Calculated properties

Mo₂YLaN₆ in Pm was studied in r²SCAN, where its distance from yttrium to the closest atom in its first coordination shell equals 2.337 angstrom and its maximum first-shell Y–neighbour separation r_max equals 2.439 angstrom.